Calculated properties

When C on O's site next to F on O's site in HfZrO4 in Pc (polar orthorhombic phase, Hf and Zr in alternate (001) planes, charge -2, spin 1/2, on the O site with 1 Hf and 2 Zr at a mean 2.11 Å and the O site with 2 Hf and 2 Zr at a mean 2.19 Å, about C1 symmetry, nucleus: C with 2 Zr at 2.09 to 2.15 Å and 2 Hf at 2.12 to 2.14 Å, part of the defect, 4.67 Å from the atom with the most spin) is calculated with PBEsol on HSE06 geometries, the isotropic ¹³C hyperfine coupling a is -0.10 MHz, the axial ¹³C hyperfine coupling b (A∥ = a + 2b) is 0.11 MHz and the net spin on the atom (in its Voronoi cell) is 0.000 electrons.

We ran PW6B95-D3(BJ)//ωB97X-D3(BJ) on the reactant complex of the gas-phase protolysis Ta((CH3)3CN)(N(CH3)2)3 + (CH3)2NNH2 → Ta(CH3N(CH3)NH)((CH3)3CN)(N(CH3)2)2 + HN(CH3)2 (singlet) (remark: not checked against measurements) and found that its enthalpy at 298 K relative to the separated reactants is -40.4 kJ/mol.

When an O atom (bonded to 2 In and 2 Ga; 2.94 Å from the defect) at an O vacancy (charge 0; the missing O was bonded to 1 In, 1 Ga and 1 Zn; nearest metals Zn at 2.1 Å, In at 2.3 Å, Ga at 2.5 Å, Ga at 2.6 Å and Zn at 3.2 Å) in a-InGaZnO (In:Ga:Zn = 3:2:1) is calculated with DFT (r2SCAN) (remark: not checked against measurements; a learned potential made the glass; with the core hole its sign may differ), the initial-state O 1s binding-energy shift (relative to its element's mean in the defect-free film) is 0.31 eV and the initial-state O 1s binding-energy shift (relative to the same atom without the defect) is -0.05 eV.

When Os_Zr in monoclinic ZrO₂ (charge +2, spin 1, about C1 symmetry, nucleus: O with 1 Os at 2.09 Å, 3 Zr at 2.23 to 2.34 Å and 2 O at 2.38 to 2.39 Å, 2.09 Å from the atom with the most spin) is calculated with r2SCAN on HSE06 geometries, the quadrupole coupling eQVzz/h of ¹⁷O is -6.19 MHz and the net spin on the atom (in its Voronoi cell) is 0.014 electrons.

When a Zn atom (bonded to 4 O; 3.76 Å from the defect) at an O vacancy holding two H (charge 0; as two H on metals; the missing O was bonded to 2 In and 2 Zn; nearest metals Zn at 2.1 Å, Zn at 2.1 Å, In at 2.2 Å, In at 2.8 Å and Zn at 3.2 Å) in amorphous In-Zn-O with In:Zn = 1:5 is calculated with LAK on r2SCAN geometries (remark: such values missed their lab check; a learned potential made the glass), the quadrupole coupling C_Q of ⁶⁷Zn is 25.6 MHz.

When Au_Si-Sn_Si in diamond cubic Si (charge +1, spin 1, about C3v symmetry, nucleus: Si with 4 Si at 2.34 to 2.36 Å, 3.91 Å from the atom with the most spin, mean of 6 alike) is calculated with hybrid DFT (HSE06) (remark: the ground state is unsure; the isotropic part lacks core polarization), the principal ²⁹Si hyperfine value (smallest in size) is -0.60 MHz, the principal ²⁹Si hyperfine value (middle in size) is -0.86 MHz and the principal ²⁹Si hyperfine value (largest in size) is -6.87 MHz.

We ran r2SCAN ΔSCF on r2SCAN+rVV10 geometries on a surface Al atom (bonded to 4 O, and to N of the adsorbate; 1.8 Å below the adsorbate-free surface's top heavy atom) beside intact adsorbed Zr(NMe2)4 on a-Al₂O₃ (7.2 OH/nm²) (adsorbate coverage of 0.45 per nm²) (remark: its lab check passed, but had no case like this; one small patch, and a learned potential made the glass; the surface is metastable, as it has a lower form; at best metastable, as a reacted form is lower) and found that its core-level Al 2p3/2 binding-energy shift (relative to the substrate's own line) is 0.20 eV, its initial-state part of the Al 2p3/2 shift (relative to the substrate's own line) is 0.29 eV and its final-state (screening) part of the Al 2p3/2 shift (relative to the substrate's own line) is -0.09 eV.

We ran PBEsol ΔSCF on r2SCAN+rVV10 geometries on an F atom (bonded to 2 Hf of the surface) of reacted WF6 (split into F5H2NW (with NH2 from the slab, on Hf and O) and F (on Hf)) on aminated monoclinic HfO2(001), with 3.8 bridging NH2 and 3.8 bridging OH per nm² (coverage 0.95 per nm²) (remark: its lab check passed, but had no case like this; the surface is metastable, as it has a lower form; other products may be lower) and found that its core-level F 1s binding energy (from the vacuum level of the adsorbate-free surface, calibrated to one measured line) is 689.24 eV.

When an ordered monolayer of the amine C10H6F17N (R-NH2 → RNH2*, R = 1H,1H,2H,2H-perfluorodecyl) on bare rutile TiO₂(110) (2.61 × 10¹⁴ molecules/cm², 1 per cell) is calculated with BEEF-vdW on rev-vdW-DF2 geometries (remark: not checked against measurements; sensitive to the slab's thickness), the reaction energy per molecule (from the uncoated surface and the gas, negative if favourable) is -1.87 eV.

We ran CCSD(T)//ωB97X-D3(BJ) on the bimolecular oxidative-addition reaction between Pt(CH₃)₂(CO)(g) and HBr(g) producing PtH(CH₃)₂Br(CO)(g) (remark: the same calculation in ωB97M-V missed its lab check on activation energies; part of the path wasn't followed, so the barrier may be higher; its basis overbinds saddles with such heavy atoms, so the barrier is probably too low) and found that its transition-state enthalpy at 298 K (relative to the separated reactants, singlet path) is -41.6 kJ/mol.

When the reaction Ge-O + NH3 → Ge-NH2 + H-O of one molecule with one Ge-O bond in amorphous GeO2 (lowest found in a search over such bonds) is calculated with r2SCAN on r2SCAN+rVV10 geometries (remark: barely checked against measurements; a learned potential made the glass; probably about 0.2 eV too low, to judge by coupled cluster on molecules; not counting bonds whose product is barely a minimum), the transition-state energy (relative to the free gas and the empty glass) is 0.14 eV.

When the reaction SiH3* + H* → SiH2* + H2(g) (elimination from an adsorbed fragment; the group's H leaves with the other site's H) at neighbouring atoms of two dimers in one row (Ge-SiH3 and Ge-H) on otherwise H-passivated Ge(001)-2×1 surface (2.56 nm² surface cell) is calculated with transition-state theory on rev-vdW-DF2//r2SCAN+rVV10 (remark: not checked against measurements), the log10 of the rate constant of crossing the barrier in s⁻¹ (300 °C) is -4.2, the log10 of the rate constant of crossing the barrier in s⁻¹ (400 °C) is -1.3 and the log10 of the rate constant of crossing the barrier in s⁻¹ (500 °C) is 0.8.

We ran CCSD(T)//ωB97X-D3(BJ) on the exchange reaction TiHI₃(g) + SiH₄(g) → TiH₂I₂(g) + SiH₃I(g) (remark: not checked against measurements; the saddle lies below the separated products; its basis overbinds saddles with such heavy atoms, so the barrier is probably too low) and found that its activation enthalpy at 298 K (from separated reactants, singlet path) is 72.1 kJ/mol.

We ran HSE06 on r2SCAN geometries on an O atom (bonded to 2 Ga and 1 Zn; 3.49 Å from the defect) at interstitial H (charge -1; as H on metal; nearest metals Zn at 1.7 Å, Zn at 1.8 Å, Ga at 3.0 Å, Ga at 3.1 Å and Ga at 3.1 Å) in amorphous Ga-Zn-O with Ga:Zn = 1:1 (remark: such values missed their lab check; a learned potential made the glass; usually not the lowest form at this charge) and found that its quadrupole coupling C_Q of ¹⁷O is 5.50 MHz.

We ran a mean-field microkinetic model on rev-vdW-DF2 (worse than guessing on published processes) on thermal ALD of NiAl on Al-terminated NiAl(100) from Ni(Me-amd)2, then Al(CH3)3 (doses: 10 Pa for 2 s then 100 Pa for 10 s, with 5 s purges, Me-amd: N,N'-dimethylacetamidinate) (remark: this model missed its lab check; growth from the precursor alone may be false; the precursor already loosens a ligand as it lands; the model has no sink for the precursor's carbon, so any that stays limits growth; no growth of NiAl, with solid C favoured; that may be false, as this functional puts deposition too far uphill; not yet steady) and found that its net Al growth per cycle (300 °C) is 0.037 atoms/nm² and its net Ni growth per cycle (300 °C) is 0.00 atoms/nm².

We ran one-shot HSE06 on r2SCAN+rVV10 orbitals and geometries on a free-standing (001) film of 6 cation layers cut from monoclinic (P21/c) HfO2 (2×1 cell, bare, doped with 1 Ba for Hf and 1 O vacancy per 53 Å² cell, dopants in the second cation layer) (remark: not checked against measurements) and found that its solution energy (taking up rock-salt BaO and giving off monoclinic HfO2) is 0.815 eV per Ba.